| Crystal | Symmetry | Case | Functional | μ(V) at the transition state [Bohr magnetons] |
|---|---|---|---|---|
| tetragonal TiAl₃ (titanium trialuminide) | I4/mmm | vacancy-mediated migration of vanadium, starting from V on Al's site and a vacancy of Al, whose lowest pair has V moved to Ti's site | PBEsol on r2SCAN geometries | 0 |